Computed values

DFT (PBE) predicts that the F–Si(O)(O)–O–Si–Br dimer under a strain of +0.5% has a strain and steric energy penalty of 0.48 eV per dimer.